compound & space group & method & formation enthalpy [eV/atom] \\
\hline
Nb$_2$WRe$_5$ & Imm2, No. 44 & r²SCAN & -0.03 \\
W3Pt2Ni & P4/mmm & MS-B86bl & -0.14 \\